Computed values

Formula, Symmetry, Case, Theory, Remark, Result
M-YTaO4, C2/c, "missing oxygen atom (v_O), crystallographic site 8f, atomic coordinates (0.24, 0.47, 0.21)", r2SCAN with HSE06 band edges, -, unpaired electron number in the q = +2 state 0.00; unpaired electron number in the q = +1 state 1; unpaired electron number in the q = 0 state 0.00; unpaired electron number in the q = -1 state 1; unpaired electron number in the q = -2 state 0.00
Ba3P2Se8, P21/c, "potassium incorporated on the barium sublattice (K_Ba), atomic position 4e: 0.42, 0.52, 0.33", r2SCAN+rVV10 with HSE06 band edges, further charges may be stable, unpaired electron number in the q = 0 state 1; unpaired electron number in the q = -1 state 0.00
NASICON-type NaHf2(AsO4)3, -, "nitrogen incorporated on the oxygen sublattice (N_O), crystallographic site 36f, atomic coordinates (0.01, 0.19, 0.19)", r2SCAN with HSE06 band edges, -, unpaired electron number in the q = +1 state 2; unpaired electron number in the q = 0 state 1; unpaired electron number in the q = -1 state 0.00
triclinic CaSi2O5, -, interstitial calcium (Ca_i), r2SCAN with HSE06 band edges, further charges may be stable, unpaired electron number in the q = +2 state 0.00; unpaired electron number in the q = +1 state 1; unpaired electron number in the q = 0 state 0.00
AgCdAlTe3, Cm, iron incorporated on the aluminum sublattice (Fe_Al), r2SCAN+rVV10 with HSE06 band edges, -, unpaired electron number in the q = 0 state 5; unpaired electron number in the q = -1 state 4
Mg2ZnO3, P-3m1, "N on O's site, site 2d at 1/3 2/3 0.83", r2SCAN with HSE06 band edges, -, unpaired electron number in the q = +2 state 3; unpaired electron number in the q = +1 state 2; unpaired electron number in the q = 0 state 1; unpaired electron number in the q = -1 state 0.00
K6Si2O7, P21/c, Si vacancy, r2SCAN with HSE06 band edges, -, unpaired electron number in the q = -4 state 0.00
Pb5Zr4TiO15, Cm, "ytterbium incorporated on the lead sublattice (Yb_Pb), 2a site at (-0.0, 0, 0.41)", r2SCAN with HSE06 band edges, -, unpaired electron number in the q = +1 state 1; unpaired electron number in the q = 0 state 0.00; unpaired electron number in the q = -1 state 1; unpaired electron number in the q = -2 state 2
Ag2CdSiSe2S2, C2, nickel incorporated on the cadmium sublattice (Ni_Cd), r2SCAN with HSE06 band edges, -, unpaired electron number in the q = 0 state 2; unpaired electron number in the q = -1 state 1
KScO2, R-3m, missing scandium atom (v_Sc), r2SCAN with HSE06 band edges, -, unpaired electron number in the q = -2 state 1; unpaired electron number in the q = -3 state 0.00
corundum (Al2O3), -, tantalum incorporated on the aluminum sublattice (Ta_Al), r2SCAN with HSE06 band edges, -, unpaired electron number in the q = +2 state 0.00; unpaired electron number in the q = +1 state 1; unpaired electron number in the q = 0 state 2; unpaired electron number in the q = -1 state 3; unpaired electron number in the q = -2 state 2
diamond-cubic Ge, Fd-3m, zirconium at a substitutional site (Zr_Ge), r2SCAN with HSE06 band edges, further charges may be stable, unpaired electron number in the q = 0 state 0.00; unpaired electron number in the q = -1 state 1
Zn3P2S8, P-4n2, "aluminum incorporated on the zinc sublattice (Al_Zn), 4h site at (0, 0.5, 0.02)", r2SCAN with HSE06 band edges, -, unpaired electron number in the q = +1 state 0.00; unpaired electron number in the q = -1 state 0.00; unpaired electron number in the q = -2 state 1
In2GeS4, Pnma, "tin incorporated on the indium sublattice (Sn_In), Wyckoff site 4c, atomic coordinates 0.07, 0.25, 0.1", r2SCAN with HSE06 band edges, -, unpaired electron number in the q = +1 state 0.00; unpaired electron number in the q = 0 state 1; unpaired electron number in the q = -1 state 0.00
double perovskite La2ZnTiO6, -, niobium incorporated on the titanium sublattice (Nb_Ti), r2SCAN with HSE06 band edges, further charges may be stable, unpaired electron number in the q = +1 state 0.00; unpaired electron number in the q = 0 state 1
HgBeSe2, Pna21, "mercury-on-selenium antisite (Hg_Se), 4a site at (0.11, 0.15, 0.6)", r2SCAN with HSE06 band edges, -, unpaired electron number in the q = +2 state 0.00; unpaired electron number in the q = +1 state 1; unpaired electron number in the q = 0 state 0.00; unpaired electron number in the q = -1 state 1